DFT results

With r2SCAN+rVV10, we obtain for the etch step (*N)2(*NH)Si(OCH3) + HF(g) + H2O(g) → (*N)2(*NH)SiF + CH3OH(g) + H2O(g) (HF replacing OCH3, with H2O as the proton's relay) on NH2/NH-terminated β-Si3N4(0001) (6.0 NH2/nm², 6.0 NH/nm²) (1.50 nm² surface cell) a zero-point energy correction to the barrier relative to the adsorbed reactant of 0.03 eV, a ZPE correction to the transition-state energy relative to the separated reactants of 0.23 eV, a zero-point correction ΔE_ZPE to the adsorption energy of the co-adsorbed reactant pair of 0.20 eV and a ΔE_ZPE (separated reactants → separated products) of 0.05 eV. With LC-ωPBE-D3(BJ)/SMD//B3LYP-D4, we obtain for the aqueous oxidation of the Ge-H bond of GeH(SiH3)2-H (a cluster model of SiGe) by H2O2 (3 further explicit waters, etchant at 1 mol/L, one-step oxidation) (remark: this method missed its lab check; the change with temperature is unreliable; B3LYP-D4 and ωB97M-V disagree, so the saddle may be misplaced; ωB97M-V's barriers for Ge and SiGe are far above those from measured etch rates) a log10 of the pseudo-first-order Eyring rate constant per bond in s⁻¹ at 80 °C and 1 mol/L etchant of -16.0.